Calculated properties

| Formula | Space group | Case | Method | Remark | Result |
|---|---|---|---|---|---|
| K2Mg(CO3)2·4H2O | P21/c | (10-2) surface, ending in H over K, from the bulk band edges | DFT-HSE06 | - | ionization potential (IP) 6.2 eV |
| Cl4ErNa | P2/c | (0 1 0)-oriented surface, top layer 2 Cl, then Na, from the bulk band edges | DFT-HSE06 | 4f levels left out | EA 2.1 eV |
| cuspidine (Ca4F2O7Si2) | - | substitutional phosphorus on the silicon site, site 4e at 0.35 0.69 0.88, in the growth that favours it most | r2SCAN with HSE06 band edges | - | E_form at the VBM (q = +1) -3.44 eV; E_form at the VBM (q = -1) 6.53 eV |
| AlNOZn | Pca2_1 | (1 0 0)-oriented surface, top layer AlNOZn, then AlNOZn, from the bulk band edges | DFT-r2SCAN | - | EA 3.5 eV |
| Ba2HfO6Sn | Fm-3m | (3 1 1)-oriented surface, top layer half a plane of Sn, then BaO3, from the bulk band edges | DFT-r2SCAN | - | EA 0.9 eV |
| BaCa(CO3)2 | P321 | interstitial H | DFT-HSE06 | - | (+1/−1) charge transition level above the VBM 3.53 eV; (+1/−1) charge transition level below the CBM 2.57 eV |
| Li2Se3Sn | Cc | (1 1 -1)-oriented surface, top layer 2 Se, then 2 Li and, on the other side, top layer Sn, then Li | r2SCAN+rVV10 | - | γ_avg 0.49 J/m^2; offset of occupied surface levels above the VB edge 0.39 eV; directionally averaged mean tensile surface stress f 0.4 N/m |
| Na6P4W | P6_3mc | neutral tungsten vacancy defect, W-rich | DFT-r2SCAN | ends as P on W's site beside a vacancy of P | defect formation energy 2.2 eV |